We ran r²SCAN on a (100) surface slab of MoTa<sub>3</sub>W<sub>2</sub> (≈8-Å-thick layer with the outermost W substituted by Nb, indices in the ordered crystal's lattice basis) and found that its density of states within about 0.2 eV of the Fermi energy is 0.922 states/eV per atom.
We ran rev-vdW-DF2 on a (11-20)-oriented AlAu<sub>2</sub>Ca surface (R-3m, No. 166) (6.7-Å-thick slab) (remark: doubtful) and found that its density of states within about 0.2 eV of the Fermi energy is 0.405 states/eV per atom.
When a (100)-oriented Ge<sub>2</sub>La<sub>2</sub>NSc<sub>2</sub> surface (I4/mmm, No. 139) (4.4-Å-thick slab) is calculated with GGA-PBEsol, the density of states within about 0.2 eV of the Fermi energy is 0.961 states/eV per atom.
We ran TASK on CuMnZr<sub>2</sub> (P4/mmm, No. 123) and found that its density of states within about 0.2 eV of the Fermi energy is 0.780 states/eV per atom and its average Fermi velocity is 4.019 10⁵ m/s.
We ran OFR2 on ordered ScAs<sub>0.5</sub>Sb<sub>0.5</sub> (R-3m, No. 166) and found that its density of states within about 0.2 eV of the Fermi energy is 0.165 states/eV per atom and its average Fermi velocity is 6.352 10⁵ m/s.
When Au3Ag2Zn2 (C2/m) is calculated with HSE, the density of states within about 0.2 eV of the Fermi energy is 0.226 states/eV per atom.
When a (001)-oriented CaInNSr surface (Cmcm, No. 63) (7.4-Å-thick slab) is calculated with r²SCAN, the density of states within about 0.2 eV of the Fermi energy is 0.443 states/eV per atom.
We ran r²SCAN+SOC on a (100)-oriented PtV<sub>7</sub> surface (I4/mmm, No. 139) (8.4-Å-thick slab) and found that its density of states within about 0.2 eV of the Fermi energy is 1.006 states/eV per atom.
When a (10-10)-oriented AuNiPd<sub>2</sub> surface (R-3m, No. 166) (6.4-Å-thick slab) is calculated with HSE, the density of states within about 0.2 eV of the Fermi energy is 0.276 states/eV per atom, the spin polarization near E<sub>F</sub> is -22.13 % and the maximum local spin moment is 1.447 Bohr magnetons.
When V5Al (Cmmm) is calculated with HSE12s, the density of states within about 0.2 eV of the Fermi energy is 0.608 states/eV per atom.
We ran optB88-vdW on a (11-20)-oriented BaCuGeSr surface (R3m, No. 160) (6.5-Å-thick slab) and found that its density of states within about 0.2 eV of the Fermi energy is 0.633 states/eV per atom.
When a (100)-oriented B<sub>2</sub>V<sub>2</sub>Zr surface (I4/mmm, No. 139) (10.2-Å-thick slab) is calculated with HSE, the density of states within about 0.2 eV of the Fermi energy is 0.490 states/eV per atom.
We ran HSEsol+SOC on a (100) film of TaWMo (about 13 Å thick, with Co for the outermost Mo) and found that its density of states within about 0.2 eV of the Fermi energy is 0.544 states/eV per atom.
When the (100) surface of YPtAu2 (I4/mmm) (8.1 Å film) is calculated with SOGGA, the density of states within about 0.2 eV of the Fermi energy is 0.527 states/eV per atom.
When HfPdSi2 (Pmc21) is calculated with HSE, the density of states within about 0.2 eV of the Fermi energy is 0.397 states/eV per atom.
When a (100)-oriented GaRhSr surface (P4/nmm, No. 129) (13.1-Å-thick slab) is calculated with r²SCAN (remark: doubtful), the density of states within about 0.2 eV of the Fermi energy is 0.555 states/eV per atom.
We ran r²SCAN+rVV10 on a (010)-oriented GaNi<sub>2</sub>Y<sub>2</sub> surface (Immm, No. 71) (5.3-Å-thick slab) and found that its density of states within about 0.2 eV of the Fermi energy is 0.940 states/eV per atom.
We ran LDA on the (111) surface of PtCu3 (Pm-3m) (10.6 Å film) and found that its density of states within about 0.2 eV of the Fermi energy is 0.403 states/eV per atom.
We ran GGA-PBEsol on a (010)-oriented BiGa<sub>2</sub>In<sub>6</sub> surface (C2/m, No. 12) (4.7-Å-thick slab) (remark: doubtful) and found that its density of states within about 0.2 eV of the Fermi energy is 0.357 states/eV per atom.
When CuIn<sub>3</sub>Sr (I4mm, No. 107) is calculated with GGA-PBEsol, the density of states within about 0.2 eV of the Fermi energy is 0.379 states/eV per atom, the Hill-averaged shear modulus G<sub>H</sub> is 26.65 GPa, the VRH Young's modulus is 68.64 GPa, the C<sub>11</sub> is 86.98 GPa, the C<sub>12</sub> is 23.50 GPa and the C<sub>13</sub> is 46.89 GPa.
We ran GGA-PBEsol on Hf2BN (Cmcm) and found that its density of states within about 0.2 eV of the Fermi energy is 0.272 states/eV per atom.
We ran r²SCAN+rVV10 on FeIr<sub>2</sub>Rh (I4/mmm, No. 139) and found that its density of states within about 0.2 eV of the Fermi energy is 0.734 states/eV per atom, its average Fermi velocity is 4.443 10⁵ m/s, its spin polarization near E<sub>F</sub> is -11.24 % and its maximum local spin moment is 3.196 Bohr magnetons.
We ran GGA-PBEsol on a (101)-oriented BaGe<sub>2</sub>Rh<sub>2</sub> surface (I4/mmm, No. 139) (3.9-Å-thick slab) (remark: doubtful) and found that its density of states within about 0.2 eV of the Fermi energy is 0.631 states/eV per atom.
When a (110)-oriented MoRh<sub>4</sub> surface (I4/m, No. 87) (4.3-Å-thick slab) is calculated with HSE, the density of states within about 0.2 eV of the Fermi energy is 0.911 states/eV per atom.